Calculated properties

When Zr2TiN3 (C2/m) (under uniaxial strain of -0.8% in the [010] direction) is calculated with PBE, the lattice constant a is 16.54 Å, the lattice constant b is 3.153 Å, the lattice constant c is 5.508 Å, the density is 6.676 g/cm³, the mean distance to the nearest neighbour is 2.214 Å and the shortest distance from N to its first shell of neighbours is 2.164 Å.
When LaAgHf2O6 (P4/mmm) (pressure: 8 GPa) is calculated with PBE, the lattice constant a is 4.005 Å, the lattice constant c is 8.231 Å, the density is 8.800 g/cm³ and the mean distance to the nearest neighbour is 2.177 Å.
We ran PBE+D3(BJ) on Mo2S3Se (Pmn21) (under biaxial strain of +3% in the (010) plane) and found that its lattice constant a is 3.275 Å, its lattice constant b is 12.16 Å, its lattice constant c is 5.665 Å, its density is 5.403 g/cm³, its mean distance to the nearest neighbour is 2.441 Å and its shortest distance from Mo to its first shell of neighbours is 2.412 Å.
When Ti2HfCN2 (Immm) (at 16 GPa) is calculated with PBE, the lattice constant a is 3.040 Å, the lattice constant b is 4.348 Å, the lattice constant c is 9.100 Å, the density is 8.677 g/cm³, the mean distance to the nearest neighbour is 2.138 Å and the shortest distance from Ti to its first shell of neighbours is 2.129 Å.